Task: estimate the LAK on r2SCAN geometries result for an O vacancy holding one H (charge 0; as H on metal; the missing O was bonded to 2 In and 1 Ga; nearest metals In at 2.0 Å, Zn at 2.2 Å, Zn at 2.6 Å, Zn at 2.7 Å and Ga at 2.9 Å) in amorphous InGaZnO4 (cooled at 270 K/ps) (remark: not checked against measurements; a learned potential made the glass; it may ionize in a larger cell).
Answer: standard deviation of the full EPR spectrum due to In, Ga and H hyperfine splittings 634.1 mT, root-mean-square width of the entire electron spin resonance spectrum arising from indium, gallium and hydrogen hyperfine interactions (neglecting the nucleus that broadens it most) 12.4 mT and spin PR (fraction of the ~170-atom supercell) 0.030